Simulation summary

Task: estimate the r²SCAN result for SnZnNi (F-43m).
Answer: shear modulus 39 GPa and Young's modulus E 105 GPa